DFT results

r²SCAN on HSE06 geometries run on monoclinic ZrO2 [P2_1/c], yttrium incorporated on the zirconium sublattice (Y_{Zr}), charge 0, spin 1/2, about C1 symmetry, nucleus: Zr with 7 O at 2.06 to 2.19 Å, 2.19 Å from the atom with the most spin (remark: a lower, rearranged state exists; the isotropic part lacks core polarization; in a test radical the isotropic part was over 25% off the all-electron value) finished: b(⁹¹Zr) (axial hf coupling, A∥ = a + 2b) = 0.42 MHz